Formula; Symmetry; Method; Formation energy [eV/atom]
Pd6La2P3; P-62m, #189; DFT-r2SCAN; -1.00
Pd8YCaB2; P6/mmm, #191; DFT-r2SCAN; -0.61
Rb2Se3; Cmc21, #36; r²SCAN+rVV10; -0.97
Nb2CSe2; P-3m1; vdW-DF-cx; -0.87
Mn4SiP; Pnma, #62; DFT-r2SCAN; -0.43
Pt17La8Sb14; I4cm, #108; DFT-r2SCAN; -1.00
BaC2O2N4·3H2O; Pnma, #62; r²SCAN+rVV10; -0.94
Y5HfRh6; Immm; DFT-r2SCAN; -0.88